Calculated properties

- CrBO3 (R-3c): r²SCAN+U shifted to the HSE06 gap direct-transition absorption onset at α = 1 × 10⁴ cm⁻¹ 4.47 eV, calculated excess of the optical onset over the energy gap 0.23 eV, direct-transition absorption onset at α = 10 × 10⁴ cm⁻¹ 5.07 eV, direct contribution to the absorption coefficient at 589 nm 0.00 per μm, theoretical maximum power conversion efficiency of a 0.5 μm thick solar cell from direct absorption 0.0 %
- BiCrPaO5 (C2/c): HSE06 calculated bandgap 0.89 eV
- Ca2YGa4 (Immm): r2SCAN incompressibility 53 GPa
- Li5TcN4 (Pmmn): r2SCAN conduction-band effective mass 1.90 m0
- C32H32CuN2O10 (P-1): r²SCAN+rVV10 hole band mass in a direction inclined at 5° to [001] 36 m0
- ordered PdIn0.25Al0.75 (R3): r2SCAN absorptive part of the interband relative permittivity at 3 eV 13, absorptive part of the interband relative permittivity at 5 eV 6.3
- LaMgPd6 (P4/mmm): r2SCAN wavelength at the reflectance minimum 570 nm, R_min at the reflectivity dip 46 %
- Ce4C2Br5 (Immm): r²SCAN+rVV10 shortest C–C bond length 1.42 Å, dNN(Ce–C) 2.29 Å, dNN(Ce–Br) 3.03 Å
- MgRhAuIn (P4mm): r2SCAN density of states at the Fermi energy including spin-orbit interaction 0.34 per eV per atom
- BaHf4Se8 (R-3m): r²SCAN+rVV10 average partial charge on barium by Bader partitioning 1.50 e, average partial charge on hafnium by Bader partitioning 1.98 e, average partial charge on selenium by Bader partitioning -1.18 e
- EuNi12B6 (R-3m): r²SCAN+U average on-site plus induced spin moment μs per Eu 7.06 μ_B
- SrMoN3 (P1): r²SCAN shifted to the HSE06 gap calculated excess of the optical onset over the energy gap 0.19 eV, direct-transition absorption onset at α = 10 × 10⁴ cm⁻¹ 1.93 eV, direct contribution to the absorption coefficient at 589 nm 13 per μm, theoretical maximum power conversion efficiency of a 0.5 μm thick solar cell from direct absorption 25.6 %
- C6H6N6O3 (P21/m): r²SCAN+rVV10 shifted to the HSE06 gap direct-transition absorption onset at α = 1 × 10⁴ cm⁻¹ 3.38 eV, calculated excess of the optical onset over the energy gap 0.11 eV, direct-transition absorption onset at α = 10 × 10⁴ cm⁻¹ 3.60 eV, direct contribution to the absorption coefficient at 589 nm 0.00 per μm, theoretical maximum power conversion efficiency of a 0.5 μm thick solar cell from direct absorption 1.8 %
- Ag2ZnIn2S5 (Cm): r2SCAN splitting of the top two valence bands 0.35 eV
- Ba4BiPO (I4mm): r²SCAN+rVV10 elastic constant C11 63.9 GPa, elastic constant C12 29.8 GPa, elastic constant C13 22.5 GPa, elastic constant C33 66.5 GPa, elastic constant C44 16.7 GPa, elastic constant C66 24.2 GPa
- NiMnTeS (R3m): r²SCAN+rVV10 magnitude of e²qQ/h at the S site 3.94 MHz, highest-frequency S NQR line 1.97 MHz
- IrAuSn4 (P4/mmm): r2SCAN average Bader volume of Ir 24.7 Å^3, average Bader volume of Au 25.3 Å^3, average Bader volume of Sn 22.2 Å^3
- CaMg8Ga4 (I4/mmm): r2SCAN ΔEf -0.17 eV/atom
- LiTl2GaI4 (P2/m): r²SCAN+rVV10 convex hull distance ΔE_hull 73 meV atom⁻¹, cohesive energy (E_coh) 2.64 eV/atom, density 5.72 g/cm³, E_form (SOC) -0.694 eV/atom
- Ba2SeF2 (I4/mmm): r²SCAN+rVV10 in-plane (ab) hole effective mass 0.79 m0
- CsTl(SO4)2 (P-3): r²SCAN shifted to the HSE06 gap long-wavelength limit of the optical refractive index n∞ 1.68, optical dielectric constant 2.81, optical constant n at 589 nm 1.70, double refraction at long wavelengths 0.035, birefringence Δn at 589 nm 0.042, Abbe no. 32
- Na3Pd5F12 (C2/m): r2SCAN net magnetic moment μ 0.15 μB per atom
- HgSnSe (Cmme): r²SCAN+rVV10 Hg 5d PDOS at EF (states/eV/Hg atom) 0.005, Sn 5s PDOS at EF (states/eV/Sn atom) 0.015, Sn 5p PDOS at EF (states/eV/Sn atom) 0.082, Se 4p PDOS at EF (states/eV/Se atom) 0.045
- Rb2AgCuCl4 (Fddd): r²SCAN+rVV10 magnitude of e²qQ/h at the Cl site 13.8 MHz, highest-frequency Cl NQR line 7.75 MHz